* ferroelectric orthorhombic HfO2, Y–Y defect pair (Y_Hf–Y_Hf), lowest-energy configuration for each charge state: HSE06 (remark: the pair may not be bound; not checked against measurements) variation in defect formation energy with Fermi level at the top of the valence band, charge state -2, isotropic volume change of -1.5% 320 meV, variation in defect formation energy with Fermi level at the top of the valence band, charge state -2, isotropic volume change of +1.5% -301 meV, formation energy at -2% (001) biaxial strain relative to the unstrained crystal, charge state -2, Fermi level at the valence band maximum 510 meV, formation energy at +2% (001) biaxial strain relative to the unstrained crystal, charge state -2, Fermi level at the valence band maximum -490 meV, strain-induced shift in formation energy for charge state q = -2 with EF at the valence band maximum, uniaxial stress along [100], ε = -1% 35 meV, strain-induced shift in formation energy for charge state q = -2 with EF at the valence band maximum, uniaxial stress along [100], ε = +1% -30 meV